DFT results

1. CaIn2As2O7 in R32: r2SCAN electrons per atom (filled shells, In 5s) 0.6, band centre from the valence band top (filled shells, In 5s) -5.36 eV, electrons per atom (filled shells, In 5p) 0.8, band centre from the valence band top (filled shells, In 5p) -3.25 eV, electrons per atom (filled shells, As 4s) 1.3, band centre from the valence band top (filled shells, As 4s) -6.86 eV
2. CuMgScTe3 in P2_1/m, monoclinic: r2SCAN+rVV10 electrons per atom (filled shells, Te 5p) 4.9, band centre from the valence band top (filled shells, Te 5p) -2.99 eV
3. Sr2NiCu3Sn4 in P-4m2, tetragonal: r2SCAN electrons per atom (filled shells, Sn 5p) 3.3, band centre from the Fermi level (filled shells, Sn 5p) -2.71 eV
4. BaGaON in Pca2_1, orthorhombic: r2SCAN electrons per atom (filled shells, Ba 5p) 5.9, band centre from the valence band top (filled shells, Ba 5p) -12.57 eV, electrons per atom (filled shells, Ga 4s) 0.7, band centre from the valence band top (filled shells, Ga 4s) -7.44 eV, electrons per atom (filled shells, Ga 4p) 1.0, band centre from the valence band top (filled shells, Ga 4p) -3.47 eV
5. CaPd2Au in P4/mmm, tetragonal: r2SCAN electrons per atom (filled shells, Pd 4d) 9.6, band centre from the Fermi level (filled shells, Pd 4d) -2.27 eV, electrons per atom (filled shells, Au 5d) 9.8, band centre from the Fermi level (filled shells, Au 5d) -4.33 eV
6. Mg3ZnO4 in Pm-3m, cubic: r2SCAN electrons per atom (filled shells, Zn 3d) 9.9, band centre from the valence band top (filled shells, Zn 3d) -4.98 eV, electrons per atom (filled shells, O 2p) 5.5, band centre from the valence band top (filled shells, O 2p) -3.01 eV
7. Ti2NiPdCu2Al2 in P-4m2, tetragonal: r2SCAN electrons per atom (filled shells, Cu 3d) 9.7, band centre from the Fermi level (filled shells, Cu 3d) -3.57 eV, electrons per atom (filled shells, Al 3p) 2.8, band centre from the Fermi level (filled shells, Al 3p) -3.33 eV
8. IrZn2Ga in P6_3/mmc, hexagonal: r2SCAN electrons per atom (filled shells, Ir 5d) 8.4, band centre from the Fermi level (filled shells, Ir 5d) -2.90 eV, electrons per atom (filled shells, Zn 3d) 10, band centre from the Fermi level (filled shells, Zn 3d) -7.32 eV, electrons per atom (filled shells, Ga 4s) 1.4, band centre from the Fermi level (filled shells, Ga 4s) -7.11 eV